DFT results

C18H34B2FeN2 (space group P-1, no. 2) was studied in r²SCAN+rVV10, where its CBM effective mass equals 4.00 m_e.
La6P3TeSe2 (space group C2/m, no. 12) was studied in r²SCAN+rVV10, where its C44 equals 74.4 GPa, its C55 equals 34.8 GPa, its C66 equals 29.2 GPa, its C15 equals 21.5 GPa, its C25 equals -11.8 GPa and its C35 equals -9.3 GPa.
Li2ReF6 (space group P42/mnm, no. 136) was studied in r²SCAN, where its Bader volume averaged over Li sites equals 3.0 Å3, its Bader volume averaged over Re sites equals 11.6 Å3 and its Bader volume averaged over F sites equals 13.6 Å3.
Within r²SCAN+rVV10, BaAg2SiSe2S2 (space group Fmm2, no. 42) is found to have a silver electric field gradient (Vzz) of 10.8 ×10²¹ V/m², an EFG asymmetry parameter η at the Ag site of 0.09, a barium electric field gradient (Vzz) of -2.38 ×10²¹ V/m², an EFG asymmetry parameter η at the Ba site of 0.88, a magnitude of CQ(Ba) of 13.6 MHz and a maximum barium nuclear quadrupole resonance (NQR) frequency of 7.63 MHz.